First-principles data

| Compound | Space group | Case | Theory | Volume per atom [Å³ per atom] |
|---|---|---|---|---|
| half-Heusler LaPtBi | F-43m, cubic | - | LDA | 26.3 |
| NaIrS2 | P-3m1, trigonal | - | rev-vdW-DF2 | 18.2 |
| W2TiSi2C5 | P3m1, trigonal | - | r²SCAN | 11.9 |
| ScAl2B6 | P6/mmm, hexagonal | - | TM | 8.8 |
| HfTa2NbC4 | P4/mmm, tetragonal | - | mBEEF | 11.2 |
| Ga4P3Sb | Amm2 | - | r²SCAN+SOC | 22.3 |
| ordered PdIn0.5Ga0.5 | P4/mmm, tetragonal | - | WC | 15.9 |
| Si3GeSn2 | I-4m2, tetragonal | ε_biax = +3% in the (001) plane | PET-OMat-S (machine-learned potential) | 26.8 |
| InBN2 | P-4m2, tetragonal | - | r²SCAN | 10.0 |
| ZrPtNi4 | F-43m, cubic | pressure: 7.5 GPa | PBEsol | 12.1 |
| anti-CdI2-type Ti2O | - | - | BEEF-vdW | 12.4 |
| ZnPbSn2P3Sb | P1, triclinic | - | BEEF-vdW | 28.8 |